{"formula": "MoPd2Ge3", "sg": "Pmc21", "xc": "r²SCAN", "computed band gap [eV]": 0.00}
{"formula": "GeHfPt", "sg": "Pnma", "case": "As_Ge, substitution level 1/8", "xc": "HSE", "computed gap between filled and empty levels [eV]": 0.000}
{"formula": "Rb2BaO2", "sg": "C2/m", "case": "La substituting for Ba, 1 in 7", "xc": "r²SCAN", "computed gap between filled and empty levels [eV]": 0.000}
{"formula": "PbGeI4", "sg": "C2/m", "xc": "r²SCAN", "remark": "doubtful: it includes the strain energy of another functional's geometry", "formation energy [eV/atom]": -0.68}
{"formula": "Br3RbV(10-10) surface", "sg": "P6_3/mmc", "case": "19.0 Å thick", "xc": "GGA-PBEsol", "electron affinity [eV]": 2.47}
{"formula": "CeGa6Pd", "sg": "P4/mmm", "case": "Ge_Ga (next to 5 Ga), substitution level 1/24", "xc": "BEEF-vdW", "density of states within about 0.4 eV of the Fermi level [states/eV per atom]": 0.942, "spin polarisation near the Fermi level [%]": 56.74, "largest spin moment on one atom [μB]": 0.836}
{"formula": "Cr5V3", "sg": "P4/mmm", "case": "Va_Cr^0 (next to 8 V), Cr-rich environment, 32 atoms per supercell", "xc": "r2SCAN+rVV10", "formation energy [eV]": 2.81}
{"formula": "Ga2In2S5Se", "sg": "C2", "case": "v_S^0 (site 2 of 3), periodic cell with 30 atoms", "xc": "PBE0", "computed widest gap near the Fermi level [eV]": 0.725}
{"formula": "Ag2Cu2In", "sg": "R-3m", "case": "(11-20) surface, 10.1 Å film", "xc": "HSE", "work function [eV]": 4.05}
{"formula": "CoGaZr(10-10) surface", "sg": "P-62m", "case": "7.9 Å thick", "xc": "PET-MAD-S 1.6 (machine-learned potential)", "surface energy [J/m2]": 2.06}
{"formula": "HfN8O4Zr7", "sg": "Imm2", "xc": "r²SCAN", "remark": "doubtful", "hole mass (harmonic mean over directions) [m_e]": 0.618}
{"formula": "CoFeNiO4", "sg": "Imma", "xc": "HSE", "largest spin moment on one atom [μB]": 3.951}